DFT results

Hf1 Pt1 S2 Se2 in No. 6 / PBE+D3(BJ) / minimum optical phonon frequency ω_min at the Γ point (imaginary modes negative): 75.30 cm⁻¹
La1 N2 Sc1 in No. 123 / DFT (LDA) / crystal density: 5.999 g/cm3 / average nearest-neighbor distance ⟨dNN⟩: 2.445 Å / lattice parameter a: 3.464 Å / length of lattice vector c: 4.889 Å / avg. NN distance at the Sc site (6 neighbors): 2.448 Å
GeHf2N4 in Pm / optB88-vdW (remark: doubtful) / hole conductivity effective mass (directional harmonic mean): 1.771 m_e
Nb5MoN6 in P-6m2, -2% biaxial strain in the (0001) plane / DFT (LDA) / lattice parameter a: 2.876 Å / length of lattice vector c: 16.58 Å / crystal density: 9.010 g/cm3 / average nearest-neighbor distance ⟨dNN⟩: 2.151 Å / d_min(N–first shell): 2.127 Å / longest N–neighbour distance in the first coordination sphere: 2.181 Å
ordered Ba₀.₅Sr₀.₅Zr₀.₅Ti₀.₅O₃ in No. 131 / DFT (r2SCAN) / heat of formation: -3.50 eV atom⁻¹
Hf2 Nb1 Si4 Zr1 in No. 47 / DFT (PBEsol) / mean atomic volume: 16.7 A^3/atom
W3MoS12 in P4mm / DFT (PBEsol) / crystal density: 3.708 g/cm3 / average nearest-neighbor distance ⟨dNN⟩: 2.209 Å / lattice parameter a: 8.925 Å / length of lattice vector c: 5.802 Å / avg. 1NN shell distance (S site): 2.267 Å
Ge1 Si1 Ti1 in No. 43, 3 GPa / DFT (LDA) / average DOS within approximately ±0.2 eV of the Fermi level: 0.366 states/eV per atom
Nb1 Re1 Se4 in No. 187 / rev-vdW-DF2 / average DOS within approximately ±0.2 eV of the Fermi level: 0.789 states/eV per atom
GeSe, sheet, +1.5% biaxial strain in its plane / RPBE (remark: doubtful: it relaxed to a cell whose proportions differ from the given one's by over 8%) / electron affinity: 3.37 eV
Na1 O1 in No. 194 / PBEsol+D3(BJ) (remark: doubtful: it includes the strain energy of another functional's geometry) / energy difference ΔE with respect to the P6̄2m phase: 707.8 meV per atom
Al1 Cu2 Ru1 in No. 225, lattice fixed to that of ZrCu₂Al / DFT (PBEsol) / average nearest-neighbor distance ⟨dNN⟩: 2.674 Å / avg. NN distance at the Ru site (8 neighbors): 2.674 Å
ordered K₀.₅Na₁.₅Ga₃ in No. 107, 3 GPa / DFT (r2SCAN) / mean atomic volume: 22.3 A^3/atom
C1 Ge1 Sn1 in No. 44 / SCAN / average DOS within approximately ±0.2 eV of the Fermi level: 0.300 states/eV per atom
Ni1 W1 in No. 123, (001) plane strained biaxially by +1.6% / rSCAN / mean atomic volume: 13.1 A^3/atom
RuPt in P-6m2 / r²SCAN+SOC / average DOS within approximately ±0.2 eV of the Fermi level: 1.286 states/eV per atom / mean carrier speed at the Fermi energy: 3.580 10⁵ m/s